tetragonal VO (P4/nmm), neutral Vac_V center, O-rich case, periodic cell with 32 atoms / r2SCAN+D3(BJ)-ATM (remark: doubtful: the cells may be in different spin or electronic states, so their differences needn't come from the stated change) / defect formation energy: -10.50 eV
tetragonal LaZrSi (100) surface (P4/nmm), film 10.6 angstroms in thickness / AM05 / work function: 2.40 eV
NaBa2Ni3O6 (Fmmm), neutral Ba vacancy (10-fold site), 24-atom cell / HISS (remark: doubtful) / theoretical widest gap near the Fermi level: 2.849 eV
tetragonal BaMn2Ge2 (101) surface (I4/mmm), film 7.7 angstroms in thickness / r2SCAN / net moment: 1.02 μB per atom
rhombohedral Ge2HfTiO6 (R3m) / HISS / theoretical band gap: 4.02 eV
CoCu4, (0001)-oriented slab, t_film ≈ 10 Å, surface ∥ parent {111}_cubic, outermost Cu → Ru / LDA (VWN) / net moment: 0.38 μB per atom
monoclinic NaHgSe (C2/m), neutral Na_Hg center, 24-atom supercell / DD-r2SCANH (remark: doubtful) / theoretical widest gap near the Fermi level: 1.450 eV
hexagonal Ba3MnN3 (0001) surface (P6_3/m), film 10.9 angstroms in thickness / r2SCAN / work function: 2.50 eV
tetragonal SrAuP (100) surface (I-4m2), film 4.3 angstroms in thickness / MACE-MPA-0 (machine-learned potential) / surface energy: 0.70 J/m²
tetragonal Ru2PtNiAl4 (P4/mmm) / PBEsol (remark: without LO-TO splitting) / top optical phonon: 402 cm⁻¹
monoclinic RhPt8Al2 (001) surface (C2/m), film 5.9 angstroms in thickness / HSEsol / density of states within about 0.2 eV of the Fermi level: 0.552 states/eV per atom
LiLuS2 (R-3m) / rev-vdW-DF2 / theoretical widest gap near the Fermi level: 1.962 eV / theoretical gap between filled and empty levels: 1.962 eV
tetragonal ordered Cs0.2Rb0.8Br (001) surface (I4/mmm), film 17.3 angstroms in thickness / r2SCAN / ionization potential: 6.05 eV
Hf4SiN2 (Cmcm), Ge substituting for Si, 1 in 4 / rev-vdW-DF2 / density of states within about 0.4 eV of the Fermi level: 0.361 states/eV per atom
Zr2CoGa3, (10-10)-oriented slab, ca. 9 Å thick, in the ordered crystal's own setting, outermost Ga sites occupied by Al / r2SCAN / density of states within about 0.2 eV of the Fermi level: 0.829 states/eV per atom
tetragonal VPt7 (100) surface (I4/mmm), film 7.8 angstroms in thickness / PBEsol / surface energy: 2.34 J/m²
orthorhombic Ti3Ir2NiInAl2 (Amm2), neutral V_Ti center (site 1 of 2), 27-atom supercell / HSE06 / density of states within about 0.4 eV of the Fermi level: 0.383 states/eV per atom
cubic Ba3GeO5 (P-43m), Na_Ba center, 1 out of 12 / r2SCAN / net spin moment of the cell: 1 μB / largest spin moment on one atom: 0.306 μB
Hf2SnSe6 (C2/m), sheet, 2 layers / r2SCAN+D3(BJ) / cleavage energy: 0.33 J/m²
trigonal GaAl2N2P (P3m1) / LDA / density of states within about 0.2 eV of the Fermi level: 0.089 states/eV per atom
RuCo2Ni3Al6 (Pmm2) / PBEsol / density of states within about 0.4 eV of the Fermi level: 0.435 states/eV per atom / spin polarisation near the Fermi level: 1.57 % / shear modulus (Hill average): 97.70 GPa / Young's modulus (Hill average): 249.2 GPa / largest spin moment on one atom: 0.378 μB / Poisson's ratio (Hill average): 0.276
rhombohedral V2O3 (11-20) surface, film 4.8 angstroms in thickness / HSE06 (remark: doubtful) / theoretical band gap: 0.21 eV [experimental value: bulk V2O3 (monoclinic, C2/c): optical gap 0.66 eV (low-temperature insulating phase)]
monoclinic CoPd3Si4 (Pm), Au_Co center, 1 out of 4 / LDA (remark: doubtful: it includes the strain energy of another functional's geometry) / substitution energy: 1.59 eV
rhombohedral In4Ga3P2As5 (R3m), neutral V_In center (site 3 of 4), 42-atom supercell / r2SCAN+D4 / theoretical gap between filled and empty levels: 0.000 eV
rhombohedral PdNi2Ge4 (R-3m), neutral V_Ge center (10-fold site), 28-site supercell, all Δμ = 0 relative to the elemental phases / MACE-MPA-0 (machine-learned potential) / defect formation energy: 1.04 eV
Y3IrPdAgIn3 (P3), neutral Ir interstitial, 27-atom cell, from the pure elements / r2SCAN / defect formation energy: 1.40 eV
tetragonal Al2Rh2Ni3Ag (P-4m2) / r2SCAN / density of states within about 0.4 eV of the Fermi level: 0.714 states/eV per atom / spin polarisation near the Fermi level: -47.57 % / largest spin moment on one atom: 0.886 μB
orthorhombic Mg2Y3Au3In (010) surface (Amm2), film 19.5 angstroms in thickness / TASK / density of states within about 0.2 eV of the Fermi level: 0.690 states/eV per atom
orthorhombic Ba6Au2Al (Fmmm), neutral V_Ba center (9-fold site), 27-atom supercell / r2SCAN+SOC / density of states within about 0.4 eV of the Fermi level: 0.863 states/eV per atom
tetragonal ordered RhIn0.2Al0.8 (P4/mmm), Tl_Al center (site 1 of 2), 1 out of 16 / PBEsol / substitution energy: 3.36 eV
rhombohedral GeAs2Te4 (R-3m), Ti_Ge center, 1 out of 4 / HLE17 / net spin moment of the cell: 1.999 μB / largest spin moment on one atom: 1.480 μB
TaNb2MoCo8 (Cm), neutral Co vacancy (site 1 of 4), 36-atom cell / r2SCAN / mean outward shift of the defect site's first shell of neighbours: -0.033 Å / largest shift of a host atom: 0.093 Å